First-principles data

The initial uptake of MoCl5 after the inhibitor pyrrole (100 Pa; a full layer wherever it stays) on uncovered W(110) vs. NH2/NH-terminated amorphous Si3N4 (4.3 and 4.3 per nm² respectively) (precursor partial pressure 10 Pa) was studied in transition-state theory on optB88-vdW//r2SCAN+rVV10 (no better than guessing on published processes) (remark: r2SCAN+rVV10 missed its lab check on sticking probabilities; first steps on ideal surfaces, not a film's selectivity; one patch of a glass that a learned potential made; the slab has a lower form; this approach missed its lab check on selectivity; uptake on Si3N4 is rough; uptake on W(110) is rough), where its base-10 logarithm of the uptake rate on W(110) relative to Si3N4 at 250 °C equals 0.0 and its base-10 logarithm of the uptake rate on W(110) relative to Si3N4 at 550 °C equals -1.6.